DFT results

compound, space group, case, theory, work function [eV], measured
TaCuGa2, P4/mmm, (212) surface, r2SCAN meta-GGA, 4.44, -
Zr3CAs(1 3 0) surface, "Cmcm, orthorhombic", -, r2SCAN meta-GGA, 3.66, -
CaMgTl(2 1 0) surface, "Pnma, orthorhombic", -, r2SCAN+rVV10, 3.52, -
B2 ScRh(2 1 1) surface, "Pm-3m, cubic", -, r2SCAN meta-GGA, 3.38, -
AlV2O4(1 1 0) surface, "Fd-3m, cubic", -, r2SCAN meta-GGA, 4.43, -
antiperovskite Sr3SnO, Pm-3m, (211) surface, r2SCAN meta-GGA, 2.15, -
Mo2MnB2(2 0 1) surface, "P4/mbm, tetragonal", -, r2SCAN meta-GGA, 4.62, -
Sc4GaTe3(0 1 0) surface, "P2/c, monoclinic", -, r2SCAN meta-GGA, 3.47, -
Cs3P2(0 2 1) surface, "C2/c, monoclinic", -, r2SCAN+rVV10, 1.50, -
Sr5O4(1 0 0) surface, "I4/m, tetragonal", -, r2SCAN meta-GGA, 2.40, -
ZrNiIr, Imma, "(112) surface, no spin", r2SCAN meta-GGA, 4.28, -
hexagonal NbSi2(22-43) surface, -, -, r2SCAN meta-GGA, 4.40, NbSi2 (P6222): work function = 4.18 eV (298 K)
ScTe(10-10) surface, "P63/mmc, hexagonal", -, r2SCAN meta-GGA, 3.48, -
Mg2Ir3Si(10-11) surface, "R-3m, rhombohedral", -, r2SCAN meta-GGA, 3.60, -
GdPt5Sb, R-3, (11-20) surface, r2SCAN meta-GGA, 4.49, -
tetragonal YC2, I4/mmm, (001) surface, r2SCAN meta-GGA, 4.22, -
TiMoIr6(1 1 0) surface, "Fm-3m, cubic", -, r2SCAN meta-GGA, 4.60, -
Au2TiAl, Fm-3m, (211) surface, DFT (PBEsol), 4.35, -
Pd5PbP(1 1 3) surface, "P4/mmm, tetragonal", -, r2SCAN meta-GGA, 4.54, -
Y2Ge(1 0 0) surface, "Pnma, orthorhombic", -, r2SCAN meta-GGA, 2.99, -
Sm3Cu6Sn5(0 1 1) surface, "Immm, orthorhombic", -, r2SCAN meta-GGA, 4.14, -
Mg3RhSn, Cmcm, (111) surface, DFT (PBEsol), 3.67, -
oP10-CrB4(1 0 1) surface, -, spin-unpolarized, r2SCAN+rVV10, 5.33, -
Ti2MoGe6, C222, (110) surface, r2SCAN meta-GGA, 4.11, -
W3Re(1 1 1) surface, "Fm-3m, cubic", -, r2SCAN meta-GGA, 4.25, -
Mn3Co4Ge, I4/mmm, (100) surface, RPBE, 4.42, -
SmNi2Sn2(1 1 1) surface, "P4/nmm, tetragonal", spin-unpolarized, r2SCAN meta-GGA, 3.99, -
DySe2(1 1 0) surface, "P4/nmm, tetragonal", -, r2SCAN+rVV10, 4.43, -
Mg2Al7, C2/m, (20-1) surface, r2SCAN meta-GGA, 3.87, -
Sc2V2C3(0 0 1) surface, "C2/m, monoclinic", -, r2SCAN+rVV10, 4.04, -
FeCo(1 1 0) surface, "Fd-3m, cubic", -, r2SCAN meta-GGA, 4.85, -
Ta2VSe6(2 0 -1) surface, "C2/m, monoclinic", -, r2SCAN+rVV10, 5.32, -